r2SCAN+rVV10 gives Bi5 Br4 I4 O8 Y3 (Cmm2, No. 35) a crystallographic density Dx of 6.99 g cm⁻³ and a cohesive energy of the solid of 4.44 eV atom⁻¹. DFT-r2SCAN predicts that CuGe2 (Cmcm) has a crystallographic density Dx of 6.10 g cm⁻³, an energy relative to competing phases of 209 meV per atom, a cohesive energy of the solid of 3.68 eV atom⁻¹ and a Fermi-level density of states of 0.24 per eV per atom. DFT-r2SCAN gives In3 O4 (Fd3̄m, No. 227) a crystallographic density Dx of 6.82 g cm⁻³, an energy relative to competing phases of 117 meV per atom, a cohesive energy of the solid of 4.30 eV atom⁻¹ and a Fermi-level density of states of 0.19 per eV per atom. DFT-r2SCAN gives B1 Ba1 Be12 (Fm3̄c, No. 226) a crystallographic density Dx of 2.94 g cm⁻³, an energy relative to competing phases of 93 meV per atom, a cohesive energy of the solid of 3.79 eV atom⁻¹ and a Fermi-level density of states of 0.24 per eV per atom. DFT-r2SCAN gives Ti4Sb3O2 (P4/mmm) a crystallographic density Dx of 5.49 g cm⁻³, an energy relative to competing phases of 96 meV per atom, a cohesive energy of the solid of 4.98 eV atom⁻¹ and a Fermi-level density of states of 0.55 per eV per atom. DFT-r2SCAN gives ordered Zr₀.₅Ti₁.₅C (P3̄m1, No. 164) a crystallographic density Dx of 4.99 g cm⁻³, an energy relative to competing phases of 78 meV per atom, a cohesive energy of the solid of 6.50 eV atom⁻¹ and a Fermi-level density of states of 0.55 per eV per atom. DFT-r2SCAN gives ilmenite-type lithium niobate a crystallographic density Dx of 4.41 g cm⁻³ and a cohesive energy of the solid of 6.07 eV atom⁻¹. Measurements on LiNbO3 (trigonal, R3c) find a density of 4.64 g/cm³ (X-ray density). DFT-r2SCAN predicts that K1 S4 Th2 (P2₁/m, No. 11) has a crystallographic density Dx of 4.60 g cm⁻³, an energy relative to competing phases of 131 meV per atom, a cohesive energy of the solid of 5.53 eV atom⁻¹ and a Fermi-level density of states of 0.63 per eV per atom. DFT-r2SCAN predicts that Hf1 Os2 Si1 (Fm3̄m, No. 225) has a crystallographic density Dx of 16.43 g cm⁻³, an energy relative to competing phases of 161 meV per atom and a cohesive energy of the solid of 7.34 eV atom⁻¹. DFT-r2SCAN gives Pb1 Pt3 Sb2 (Cmcm, No. 63) a crystallographic density Dx of 13.42 g cm⁻³, an energy relative to competing phases of 12 meV per atom, a cohesive energy of the solid of 4.55 eV atom⁻¹ and a Fermi-level density of states of 0.43 per eV per atom. DFT-r2SCAN gives Be2 Lu1 Si2 Zr1 (P3̄m1, No. 164) a crystallographic density Dx of 6.15 g cm⁻³, an energy relative to competing phases of 7 meV per atom, a cohesive energy of the solid of 5.21 eV atom⁻¹ and a Fermi-level density of states of 0.28 per eV per atom. DFT-r2SCAN predicts that C4 Ge3 Ta2 Ti4 (P6̄m2, No. 187) has a crystallographic density Dx of 7.99 g cm⁻³, an energy relative to competing phases of -4 meV per atom, a cohesive energy of the solid of 6.69 eV atom⁻¹ and a Fermi-level density of states of 0.29 per eV per atom. r2SCAN+U predicts that LiVO3 (P21/c) has a crystallographic density Dx of 2.98 g cm⁻³ and an energy relative to competing phases of -3 meV per atom. In experiments on LiVO3 (monoclinic, C2/c), the density is 3.0005 g/cm³. DFT-r2SCAN predicts that Pt5 Si4 (P3̄m1, No. 164) has a crystallographic density Dx of 12.48 g cm⁻³, an energy relative to competing phases of 166 meV per atom, a cohesive energy of the solid of 5.78 eV atom⁻¹ and a Fermi-level density of states of 0.48 per eV per atom. DFT-r2SCAN predicts that Al4 Co1 Na1 (Pmma, No. 51) has a crystallographic density Dx of 3.09 g cm⁻³, an energy relative to competing phases of 104 meV per atom, a cohesive energy of the solid of 3.51 eV atom⁻¹ and a Fermi-level density of states of 0.49 per eV per atom. r2SCAN+rVV10 gives Ca1 K2 Te4 Zr1 (P2/m, No. 10) a crystallographic density Dx of 4.41 g cm⁻³, an energy relative to competing phases of 6 meV per atom and a cohesive energy of the solid of 3.89 eV atom⁻¹. DFT-r2SCAN predicts that grossular (Ca₃Al₂Si₃O₁₂) has a crystallographic density Dx of 3.60 g cm⁻³, an energy relative to competing phases of -28 meV per atom and a cohesive energy of the solid of 6.39 eV atom⁻¹. As measured, Ca3Al2Si3O12 (Ia-3d) has a density of 3.6 g/cm³ (grossular). r2SCAN+rVV10 gives ordered W₀.₅Mo₀.₅Te₂ (Pmn2₁, No. 31) a crystallographic density Dx of 8.35 g cm⁻³, an energy relative to competing phases of 7 meV per atom, a cohesive energy of the solid of 4.27 eV atom⁻¹ and a Fermi-level density of states of 0.17 per eV per atom. DFT-PBEsol gives Hg1 Se24 Sn12 (R3̄, No. 148) a crystallographic density Dx of 5.92 g cm⁻³, an energy relative to competing phases of 22 meV per atom and a Fermi-level density of states of 0.29 per eV per atom. r2SCAN+rVV10 predicts that Gd1 Na1 Pb14 Te24 (P1, No. 1) has a crystallographic density Dx of 7.55 g cm⁻³, an energy relative to competing phases of 89 meV per atom and a cohesive energy of the solid of 3.11 eV atom⁻¹. DFT-r2SCAN predicts that Mg2ZnBeSe4 (I-4) has a crystallographic density Dx of 3.98 g cm⁻³, an energy relative to competing phases of 32 meV per atom and a cohesive energy of the solid of 3.50 eV atom⁻¹. r2SCAN+D4 gives germanium disulfide (P4₂/nmc, No. 137) a crystallographic density Dx of 3.27 g cm⁻³. In experiments on GeS2 (orthorhombic, Fdd2), the density is 2.94 g/cm³ (287 K). DFT-r2SCAN predicts that B2 Cs1 In1 N2 (P6₃/mmc, No. 194) has a crystallographic density Dx of 3.32 g cm⁻³, an energy relative to competing phases of 37 meV per atom, a cohesive energy of the solid of 5.14 eV atom⁻¹ and a Fermi-level density of states of 0.20 per eV per atom. DFT-r2SCAN predicts that O4 Sr1 Tm2 (Cmcm, No. 63) has a crystallographic density Dx of 8.18 g cm⁻³ and an energy relative to competing phases of 36 meV per atom. DFT-r2SCAN predicts that Al3 Au2 Ni1 Pd3 (I4mm, No. 107) has a crystallographic density Dx of 10.88 g cm⁻³, an energy relative to competing phases of 23 meV per atom, a cohesive energy of the solid of 4.46 eV atom⁻¹ and a Fermi-level density of states of 0.35 per eV per atom. DFT-r2SCAN predicts that Ti3Ni (Pm-3n) has a crystallographic density Dx of 5.62 g cm⁻³, an energy relative to competing phases of 31 meV per atom, a cohesive energy of the solid of 4.86 eV atom⁻¹ and a Fermi-level density of states of 0.88 per eV per atom. DFT-r2SCAN predicts that hafnium oxide (Pnma, No. 62) has a crystallographic density Dx of 8.29 g cm⁻³ and a cohesive energy of the solid of 7.68 eV atom⁻¹. In the lab, HfO2 (monoclinic, P21/c) shows a cohesive energy of 7.81 eV per atom (atomization enthalpy at 298 K, thermochemical cycle). In the lab, HfO2 (phase not stated) shows a density of 10.2 g/cm³. DFT-r2SCAN predicts that Ba1 Ge1 Y1 (I4/mmm, No. 139) has a crystallographic density Dx of 4.98 g cm⁻³, an energy relative to competing phases of 79 meV per atom, a cohesive energy of the solid of 4.02 eV atom⁻¹ and a Fermi-level density of states of 0.29 per eV per atom. DFT-r2SCAN predicts that As28 K1 Sc35 Te14 (P3̄, No. 147) has a crystallographic density Dx of 4.60 g cm⁻³, an energy relative to competing phases of 52 meV per atom, a cohesive energy of the solid of 4.71 eV atom⁻¹ and a Fermi-level density of states of 0.16 per eV per atom. DFT-r2SCAN gives MnSb2O6 (P42/mnm) a crystallographic density Dx of 6.23 g cm⁻³, an energy relative to competing phases of 14 meV per atom, a cohesive energy of the solid of 4.50 eV atom⁻¹ and a Fermi-level density of states of 0.12 per eV per atom. DFT-r2SCAN gives Hf3 Hg3 Os4 Zr3 (I4mm, No. 107) a crystallographic density Dx of 14.64 g cm⁻³, an energy relative to competing phases of 53 meV per atom, a cohesive energy of the solid of 5.86 eV atom⁻¹ and a Fermi-level density of states of 0.48 per eV per atom. DFT-r2SCAN predicts that Au2 In3 (P6₃/mmc, No. 194) has a crystallographic density Dx of 10.59 g cm⁻³, an energy relative to competing phases of 2 meV per atom, a cohesive energy of the solid of 3.11 eV atom⁻¹ and a Fermi-level density of states of 0.36 per eV per atom.